At the r²SCAN+rVV10 level, KTlZnBr4 [P21/m] shows a ΔHf of -1.30 eV/atom.